Calculated properties

polar orthorhombic (Pca21) Hf0.5Zr0.5O2 with Zn on 3.12% of the cation sites and compensating vacancies on 1.56% of the O sites ((111) film at 0% biaxial strain, one quasi-random Zr16Hf15ZnO63 cell, uniform polarization reversal through the tetragonal structure) was studied in r²SCAN+rVV10, where its cell volume per cation at the saddle point equals 33.45 Å³ and its calculated bandgap (at the transition state) equals 4.32 eV.